DFT results

β-Si₃N₄, Al-O pair (Al_Si–O_N), N site, CN = 3 (Si), d_avg = 1.73 Å, M = 0 μB (q = 0), 1 μB (q = -1); HISS (remark: one charge is never the lowest (negative U)); generalized coordinate change ΔQ, charge states 0/-1: 5.83 amu^½ Å; maximum ionic displacement between the 0 and -1 charge states: 1.04 Å
Si dangling bond (three C back bonds) near the interface of SiO₂ with the polar faces of 4H-SiC, 0.8 Å into the 4H-SiC from interface 1, the Si face, (0001), of 4H-SiC against SiO2, total charge 0, reaction: Si-H → bare Si + H on a nearby anion; RPBE (remark: one path at one site in one model; the same calculation in HSE06 missed its lab check); forward activation energy: 2.82 eV
beta-Ga2O3 (C2/m), Al on Ga's site next to a vacancy of O, on the Ga site with 6 O neighbours at a mean 2.00 Å and the O site with 4 Ga neighbours at a mean 2.01 Å, net spin 0 μB at charge +2 and 1 μB at charge +1, in a metastable form at charge +1; HSE06 hybrid DFT (remark: one charge is never the lowest (negative U); it has rearranged away from the named sites; the pair isn't bound at some charges; the host also self-traps holes; such barriers missed their lab check, and real ones can be far lower); height of the crossing point above the initial-state minimum in the configuration coordinate diagram, hole capture at q = +1: 1.52 eV
a-GaZnO (Ga:Zn = 1:5), O atom (bonded to 1 Ga and 3 Zn; 2.68 Å from the defect) at an O vacancy (charge 0; the missing O was bonded to 2 Ga and 1 Zn; nearest metals Ga at 1.5 Å, Ga at 1.5 Å, Zn at 2.1 Å, Zn at 3.0 Å and Zn at 3.4 Å); LAK on r²SCAN geometries (remark: such values missed their lab check; a learned potential made the glass); ¹⁷O C_Q: 2.50 MHz
homogeneous gas-phase protolytic reaction between MoO₂F₂ and H₂O₂ producing MoO₂(OOH)F and HF; PW6B95-D3(BJ)//ωB97X-D3(BJ) (remark: the same calculation in ωB97M-V missed its lab check on transition metals' reaction enthalpies); ΔH of reaction at 298 K: 10.8 kJ/mol
GeSe (amorphous), reaction Ge-Ge + HF → Ge-F + H-Ge of one molecule with one Ge-Ge bond, cleaving one typical 2.53 Å bond, attacked Ge center with 2 Se and 2 Ge ligands, leaving Ge with 2 Se and 2 Ge, angles to the bond at the leaving atom 95°, 108° and 139°; transition-state theory on r²SCAN+rVV10 (remark: not checked against measurements; a learned potential made the glass; no tunnelling or back reaction); decadic logarithm of the kinetic prefactor in s⁻¹ with the zero-point vibrational term at 25 °C: 14.9; log10 of the rate constant in s⁻¹ from the pre-reaction complex at 400 °C: -0.3; lg r at 400 °C (reaction frequency r per bond in s⁻¹, gas uptake equilibrated at 1 bar): -5.1; decadic logarithm of the kinetic prefactor in s⁻¹ with the zero-point vibrational term at 400 °C: 13.8; log10 of the rate constant in s⁻¹ from the pre-reaction complex at 900 °C: 5.4; lg r at 900 °C (reaction frequency r per bond in s⁻¹, gas uptake equilibrated at 1 bar): -0.2
clean wurtzite ZnO(10-10), surface Zn atom (bonded to 3 O, and to N of the adsorbate; 0.1 Å above the adsorbate-free surface's top heavy atom; one of 2 alike) beside the adsorbed product of the step Sn(NMe2)4 → Sn(NMe2)3* + NMe2*, adsorbed at an areal density of 0.75/nm²; r²SCAN ΔSCF on r²SCAN+rVV10 geometries (remark: its lab check passed, but had no case like this; the product may have lower forms); zinc 2p3/2 core-electron binding energy shift (ΔCEBE) from the same level in the substrate: -0.08 eV; initial-state contribution to the Zn 2p3/2 core-level shift relative to the substrate peak: -0.04 eV; final-state contribution to the Zn 2p3/2 core-level shift relative to the substrate peak: -0.04 eV
polar orthorhombic (Pca21) ZrO2 with C on 3.12% of the anion sites and compensating vacancies on 3.12% of the O sites, stress-free, Zr32C2O60 cell, single domain, axis 1 the long one and 3 along the polarization as counted from fluorite; GGA-PBEsol (remark: not checked against measurements); d33: -1.0 pm/V; d31: -0.1 pm/V; d32: -2.7 pm/V; d15: -0.4 pm/V; d24: 14.3 pm/V; clamped-film piezoelectric coefficient d33,f along c: -2.01 pm/V
tetragonal rutile SnO₂, Pt hopping between interstitial positions, path: the lowest for long-range travel along one line, charge +2; HSE06 hybrid DFT (remark: not checked against measurements); minimum eigenvalue of ΔPij = Pij(saddle) − ⟨Pij(ground state)⟩, averaged over orientations, P being the elastic dipole tensor (positive for expansion): -2.7 eV; ΔP2 (ΔP1 ≤ ΔP2 ≤ ΔP3), principal values of the saddle-point elastic dipole minus the orientation-averaged ground-state dipole, positive = expansive: 0.4 eV; highest principal value of the activation elastic dipole tensor (saddle point minus orientation-averaged ground state, positive for expansion): 0.4 eV
TiO₂ (amorphous), reaction Ti-O + HBr → Ti-Br + H-O of one molecule with one Ti-O bond, local geometry of one bond selected for a low transition state: length 1.92 Å, Ti–O–Ti angles involving it 101° and 131°, 5 O nearest neighbours at the attacked Ti, 3 Ti at the leaving O; PBE0-D3(BJ) on r²SCAN+rVV10 geometries (remark: a learned potential made the glass; the molecule falls apart with no barrier; the attacked bond doesn't fully break); calculated Γ-point electronic gap of the cell in the reaction's final state: 4.20 eV
the reaction Ir(cod)(Cp)* → Ir(cod)* + (Cp)* on Ir(100), cod: 1,5-cyclooctadiene; harmonic transition-state theory on RPBE//rev-vdW-DF2 (remark: DFT didn't follow the whole path); decadic logarithm of the forward rate coefficient in s⁻¹ at 200 °C: 10.4; decadic logarithm of the forward rate coefficient in s⁻¹ at 300 °C: 10.7; decadic logarithm of the forward rate coefficient in s⁻¹ at 400 °C: 10.9; 300 °C reverse rate constant per site at unit coverages, log10(k/s⁻¹): -17.7; log10 of the reactive sticking coefficient at 300 °C: -6.4
hydroxylated monoclinic ZrO₂(-111), with 4.5 bridging OH per nm², reaction O-H* + Zr(MeCp)2Me(OMe) → O-Zr(MeCp)2(OMe)* + CH4 (first ligand exchange), simulation cell of area 1.33 nm²; transition-state theory on HSE06-D3(BJ)//r²SCAN+rVV10 (remark: r2SCAN+rVV10 missed its lab check on barriers); log_10 k(100 °C) for barrier crossing by the adsorbed reactant (k in s⁻¹): 5.4; log_10 k(200 °C) for barrier crossing by the adsorbed reactant (k in s⁻¹): 7.0; log_10 k(300 °C) for barrier crossing by the adsorbed reactant (k in s⁻¹): 8.1; log_10 k(400 °C) for barrier crossing by the adsorbed reactant (k in s⁻¹): 8.9
oxygen vacancy (V_O) close to the interface between amorphous La₂O₃ and amorphous HfO₂, z = 0.4 Å into a-HfO₂ (z = 0 at interface 2), bonding neighbors: 3 Hf, 1 La; TASK (remark: one site in one model; the glass itself may hold the carrier; not converged with the cell's size; the same calculation in HSE06 missed its lab check); defect level (-1/-2) above EV of a-La₂O₃: 3.94 eV
a shorted capacitor of polar (Pca21) ZrO2 (001) between V-ended VN(111) electrodes, 8 cation planes thick, rock-salt VN strained to fit the film, abrupt single-domain model, polarization counted from cubic fluorite; RPBE on r²SCAN+rVV10 geometries (remark: the same calculation in r2SCAN+rVV10 missed its lab check; the electrode is strained by up to 5.0%; includes any change in the interface's bonding); electron barrier with polarization pointing away from the electrode minus that with it pointing toward the electrode: -0.39 eV
hydrogen interstitial (H_i) in amorphous Sn-Zn oxide with Sn:Zn = 1:2, -1 charge state, OH with O bonded to Zn×3 (1.96/2.01/2.23 Å), d(H···O) = 1.73 Å to the next O; r2SCAN meta-GGA (remark: a learned potential made the glass; this method's wavenumbers just missed their lab check); harmonic O–H bond-stretching wavenumber: 3384 1/cm; O–H bond distance: 0.982 Å; net atomic charge of H from Bader analysis: 0.62 e
the reaction HCl* → Cl* + H* on Rh(100); rev-vdW-DF2 (remark: this method missed its lab check; no saddle, as the path falls straight to the products; a reactant or product has no intact minimum); E_max(proposed path) − E(gas-phase reactant): -0.28 eV